Calculated properties

orthorhombic HfNi2Sn2Ti (Pmn21), In dopant on a Sn site (In_Sn) (next to 4 Hf, 4 Ni and 2 Ti), 1 in 8 by DFT-LDA (remark: doubtful: it includes the strain energy of another functional's geometry) → substitution energy 1.2 eV